{"formula": "Lu3TaO7", "sg": "C2221", "xc": "DFT-r2SCAN", "ΔEf [eV atom⁻¹]": -3.66}